First-principles data

We ran DFT-PBEsol on rhombohedral AlBN2 (R3m, no. 160) (-2% (0001) biaxial strain) and found that its volume is 7.9 Å³ per atom.
We ran DFT-PBE on trigonal Al5GaP6 (P31m, no. 157) (-0.8% (0001) biaxial strain) and found that its strain normal to the (0001) plane is 0.378 %.